| Crystal | Space group | Case | Theory | Remark | Result |
|---|---|---|---|---|---|
| hexagonal NaAuTe(11-24) slab | P63/mmc | - | r²SCAN+rVV10 | - | ionization energy 4.8 eV |
| monoclinic Hf2TiC2 | C2/m | - | DFT-r2SCAN | - | ΔEf -0.9 eV/atom |
| tetragonal Na5Gd4Si4O16F | I-4 | - | DFT-r2SCAN | - | modulus of rigidity (G) 50 GPa; tensile modulus 130 GPa |
| KTaO3 | Pm-3m | (210) surface | DFT-r2SCAN | - | surface energy σ 1.2 J/m² |
| monoclinic La2IrO6 | P21/c | - | DFT-r2SCAN | - | mean atomic volume 15 Å3/atom |
| hexagonal BaCaCd4 | P6/mmm | - | r²SCAN with the coupling to phonons | - | γ (r2SCAN) 21.72 mJ/(mol K²) |
| tetragonal Zn2GeSe4 | I-42m | window: 120 400 | DFT-HSE06 | - | Raman scattering efficiency of the strongest peak in the 120–400 cm⁻¹ range (HSE06) 1162.3 10⁻⁹ per cm and steradian; HSE06 differential Raman cross section per unit volume summed over all non-LO lines between 120 and 400 cm⁻¹ 2858.6 10⁻⁹ per cm and steradian; Raman area ratio A_peak/A_total (strongest peak within 120–400 cm⁻¹ over full spectrum, HSE06) 34 %; highest zone-centre vibrational wavenumber from HSE06, excluding the LO shift 286 cm-1 |
| PrBi3Se6 | P21/m | - | r²SCAN+rVV10 | 4f levels left out | calculated electronic band gap 1.1 eV |
| Zr4MoN4 | I4/m | (310) surface | DFT-r2SCAN | - | surface energy σ 1.7 J/m² |
| ScInS3 | Cmc21 | - | DFT-r2SCAN | - | density ρ 3.53 g/cm^3; formation energy with respect to competing phases 45 meV/atom; atomization energy per atom 4.49 eV/atom |
| orthorhombic Mg2CdZnS4 | Pmn21 | - | r²SCAN+rVV10 | - | ΔEf -1.3 eV/atom |
| monoclinic Na2ZnRhO4 | P2/m | - | DFT-r2SCAN | - | ΔEf -1.4 eV/atom |
| Zr2GeTe | P63/mmc | - | DFT-r2SCAN | - | ΔEf -1.0 eV/atom |
| tetragonal Y4Cu2AuSb8 | I-42m | - | r²SCAN+rVV10 | - | ΔEf -0.7 eV/atom |
| ZrMo2Al4 | I4/mmm | - | DFT-r2SCAN | - | ΔEf -0.4 eV/atom |
| tetragonal ZnBeTe2 | I-42d | - | r²SCANh | - | mean atomic volume 25 Å3/atom |